{"formula": "Sc2Pd3Ag4 intermetallic", "sg": "C2/m", "xc": "r2SCAN", "reflectivity for light of wavelength 450 nm [%]": 47, "reflectivity for light of wavelength 550 nm [%]": 45, "reflectivity for light of wavelength 633 nm [%]": 46, "reflectivity for light of wavelength 650 nm [%]": 45}
{"formula": "La7Mo7O30", "sg": "R-3", "xc": "r2SCAN+U", "magnetization [T]": 0.060}